At the DFT (PBEsol) level, a (11-20)-oriented slab of V2AlC (vanadium aluminium carbide) (slab thickness of about 7 Å, indexed in the ordered cell, Al atoms nearest the surface replaced with In) shows a density of states within about 0.2 eV of the Fermi energy of 0.766 states/eV per atom.
At the DFT (PBEsol) level, Ti3GaN(100) surface (P4/mbm) (11.3 Å slab) shows a density of states within about 0.2 eV of the Fermi energy of 0.975 states/eV per atom.